crystal, case, functional, remark, result
a-InZnO (In:Zn = 5:1), metal with a share of the trapped electrons at interstitial H (charge -1; with two electrons trapped on metals), r2SCAN ΔSCF, "not checked against measurements; a learned potential made the glass; without the cell's charged background, about 0.2 eV higher per unit of positive charge; most sites may ionize in a larger cell; some sites aren't minima in HSE06; most sites include a lasting rearrangement of the glass; most sites are probably less stable than at charge +1", "core-level In 3d binding-energy shift (relative to its element's mean in the defect-free film, mean over 44 sites where that is In) -0.35 eV; core-level In 3d binding-energy shift (relative to its element's mean in the defect-free film, lowest of 44 sites where that is In) -0.76 eV; core-level In 3d binding-energy shift (relative to its element's mean in the defect-free film, highest of 44 sites where that is In) 0.09 eV; core-level In 3d binding-energy shift (relative to its element's mean in the defect-free film, mean over the 13 sites where it's bonded to 3 O) -0.31 eV; core-level In 3d binding-energy shift (relative to its element's mean in the defect-free film, mean over the 17 sites where it's bonded to 4 O) -0.36 eV; core-level In 3d binding-energy shift (relative to its element's mean in the defect-free film, mean over the 14 sites where it's bonded to 5 O) -0.37 eV"
dimerized Si0.5Ge0.5(100)-(2×1) with all dimer atoms singly capped by hydrogen, "etch step (*GeH)(*Si)2Si(OH) + H2O(g) → (*GeH)(*Si)Si(OH)2 + *SiH (H2O breaking the Si-Si back bond), at the Si that starts bonded to O at 1.66, Si at 2.35, Si at 2.36 and Ge at 2.47 Å, whose 2.36 Å bond breaks, 1.22 nm² cell", HSE06-D3(BJ)//r2SCAN+rVV10 with a ωB97M-V cluster correction, not checked against measurements; one random arrangement of the alloy, adsorption energy before reaction (negative if bound) -0.45 eV; reaction energy (from the separated reactants to the product) -0.52 eV